Within optPBE-vdW, orthorhombic Ru3Ga2B2 (space group Cmmm) (uniaxially strained by +3.6% along [001], zero transverse strain) is found to have an average DOS within approximately ±0.2 eV of the Fermi level of 0.555 states/eV per atom.